Calculated properties

Q: What does r2SCAN give for Sc4AgGa12 [Im-3m, no. 229] (remark: metallic, and in good metals electrons carry most of the heat)?
A: The B/G ratio is 2.16, the longitudinal sound velocity is 4.69 km s⁻¹, the shear wave velocity is 2.51 km s⁻¹, the average sound velocity is 2.81 km s⁻¹, the Debye temperature T_D is 323 K and the theoretical minimum κ_L is 0.81 W/mK.

Task: estimate the r2SCAN result for YTaON2 [P-1, no. 2].
Answer: mean Y Bader volume 12.6 Å3, mean Ta Bader volume 9.5 Å3, mean O Bader volume 12.4 Å3 and mean N Bader volume 13.6 Å3